{"formula": "the reaction Ir(C2H4)2(acac)* → Ir(CH3C(O)CC(CH3)O)(C2H4)2* + H* on Ir(111) precovered with 7.4 O per nm²", "case": "1.61 nm² cell, acac: acetylacetonate", "xc": "RPBE//rev-vdW-DF2", "remark": "it binds differently on the clean surface", "transition-state energy relative to that on the clean surface, both referenced to the gas phase [eV]": 2.12}
{"formula": "dissociation of adsorbed Si3H8 into adsorbed SiH3SiH2SiH2 and H on CO-precovered Ni/Si-terminated NiSi(111) (8.6 CO/nm²)", "case": "supercell area of 1.16 nm²", "xc": "rev-vdW-DF2", "remark": "this method missed its lab check on clean surfaces' barriers; the surface itself rearranges; the layer rearranges into a higher form than its reference, and a lower one may exist; the saddle is mainly another motion than the bond's breaking; it binds differently on the clean surface", "transition-state energy relative to that on the clean surface, both referenced to the gas phase [eV]": 1.25}
{"formula": "dissociation of adsorbed Ru(acac)2(CO)2 into Ru(acac)(CO)2* and acac* on ruthenium(10-15) bearing a NH precoverage of 5.9 nm⁻²", "case": "1.69 nm² cell, acac: acetylacetonate", "xc": "optB88-vdW//rev-vdW-DF2", "remark": "the same calculation in rev-vdW-DF2 missed its lab check on clean surfaces' barriers; the layer rearranges into a higher form than its reference, and a lower one may exist; the search may have missed a lower arrangement of the layer; the clean surface was searched harder than the layer; DFT didn't follow the whole path; the clean surface's value is doubtful; it binds differently on the clean surface", "transition-state energy relative to that on the clean surface, both referenced to the gas phase [eV]": 2.50}
{"formula": "decomposition of CH3CH2OH* to CH2CH2OH* + H* over Rh(111) in the presence of coadsorbed cyclopentadienyl (Cp) at 1.9 nm⁻²", "case": "supercell area of 1.57 nm²", "xc": "r2SCAN+rVV10//rev-vdW-DF2", "remark": "the same calculation in rev-vdW-DF2 missed its lab check on clean surfaces' barriers; the slab's lower magnetic state isn't used; it binds differently on the clean surface; the clean surface's cell may differ in width", "transition-state energy relative to that on the clean surface, both referenced to the gas phase [eV]": 0.24}
{"formula": "reaction MoCp2Cl2* → MoCpCl2* + (Cp)* on Mo(110) precovered with 11.4 H per nm²", "case": "supercell area of 1.75 nm²", "xc": "RPBE//rev-vdW-DF2", "remark": "the clean surface's value is doubtful; the clean surface was searched harder than the layer; DFT didn't follow the whole path; it binds differently on the clean surface", "transition-state energy relative to that on the clean surface, both referenced to the gas phase [eV]": 1.87}